LDA run on tetragonal ordered Ga0.5Al0.5Se in I4/mcm, No. 140, +1.5% biaxial strain in the (001) plane, other dimensions held finished: computed band gap E_g = 0.16 eV
r²SCAN+SOC run on orthorhombic TiNb5NiPt in Pmm2, No. 25 finished: average DOS within approximately ±0.2 eV of the Fermi level = 0.768 states/eV per atom
PBEsol+DMFT run on CoNiAgCu in Pmm2 finished: largest persistent d-electron local moment in the paramagnet = 1.373 Bohr magnetons, maximum instantaneous local moment of a d shell = 1.757 Bohr magnetons, m*/m_band = 4.154
r2SCAN run on ScAgCu4 in F-43m finished: K_0 = 132 GPa
HISS run on monoclinic Mo4Ru6CoNi in Cm, No. 8, +0.75% uniaxial strain along [001] finished: computed band gap E_g = 0.00 eV
rev-vdW-DF2 run on monoclinic Al2Ge2TeSe in P2/m, No. 10 finished: electron band mass = 0.09 m_0
AM05 run on Cu3AsS4 in P-43m, +3% uniaxial strain along [001] finished: average DOS within approximately ±0.2 eV of the Fermi level = 0.304 states/eV per atom
PBEsol run on TiV5W2 in I4/mmm finished: elastic tensor component C33 = 318.2 GPa, elastic tensor component C44 = 42.60 GPa, polycrystalline Poisson's ratio ν (Hill average) = 0.381, isotropic aggregate V_P = 5.378 km s⁻¹, transverse wave speed c_T in a polycrystalline solid = 2.356 km s⁻¹, Debye characteristic temperature from elastic data = 328.7 K